V2Pd in P4/nmm, at 6 GPa by PET-OMat-S (machine-learned potential) => volume 13.6 Å³/atom
Sc2FeRuIn2 in Amm2, +1.2% uniaxial strain along [100] by r2SCAN+rVV10 => volume 17.6 Å³/atom
ordered Al0.5Ga1.5PN in I4/mmm by hybrid DFT (HSE06) => volume 13.0 Å³/atom
CdGa2GeO6 in P-3m1 by rVV10 => lowest optical phonon at the zone centre (negative if imaginary) 45.47 cm⁻¹
Sc2TiNbGe2 in P-4m2 by DFT (r2SCAN) => lattice constant a 3.908 Å, lattice constant c 7.356 Å, density 5.559 g/cm³, mean distance to the nearest neighbour 2.782 Å
ordered NbTaSi0.25Ge0.75 in Amm2 by MACE-MPA-0 (machine-learned potential) => volume 17.2 Å³/atom
Tl4As3Bi in P-43m by PET-OMAD-S (machine-learned potential) => lowest optical phonon at the zone centre (negative if imaginary) 22.97 cm⁻¹
NaSr2LaS4 in P2/m by DFT (r2SCAN) => energy of formation -2.29 eV/atom
ordered CsMg0.5Cd0.5As in P-4m2 by DFT-PBEsol => volume 30.2 Å³/atom
V3ZrS5Te3 in P3m1 by MACE-MPA-0 (machine-learned potential) (remark: doubtful: it includes the strain energy of another functional's geometry) => energy of formation -0.76 eV/atom
Y3Au2Ga in P4/mmm, +1.5% uniaxial strain along [100], other dimensions held by MACE-MPA-0 (machine-learned potential) => energy relative to the unstrained cell 1.852 meV/atom, uniaxial stress, positive in tension 1.657 GPa
Zn3TeS2 in I2_12_12_1, +3% biaxial strain in the (001) plane by hybrid DFT (HSE06) => calculated band gap 1.69 eV
Rh3AsP in I212121 by HISS => volume 14.1 Å³/atom
TeSeO6 in Pnn2 by hybrid DFT (HSE06) (remark: doubtful: it includes the strain energy of another functional's geometry) => energy of mixing from TeO3 and SeO3 in the Pnna structure 4.131 meV/atom
AlTe in Fm-3m by PET-MAD-S 1.6 (machine-learned potential) => volume 24.5 Å³/atom
SnH4 in I-43m by r2SCAN+D3(BJ) => volume 16.1 Å³/atom